Computed values

HSE06 predicts that the calcium–chlorine complex (Ca_Zr–Cl_O) in baddeleyite (ZrO₂) (charge 0, spin 1/2, on the O site with 3 Zr at a mean 2.09 Å, about C1 symmetry, nucleus: O with 3 Zr at 2.06 to 2.18 Å, 2.44 Å from the atom with the most spin) (remark: this charge is never the stable one) has a ¹⁷O A-tensor eigenvalue of smallest magnitude of -7.82 MHz, an intermediate-magnitude principal value of the ¹⁷O hyperfine tensor of -8.29 MHz, a ¹⁷O A-tensor eigenvalue of largest magnitude of -53.6 MHz and a core-polarization contribution to the ¹⁷O isotropic hyperfine coupling constant of 12.7 MHz.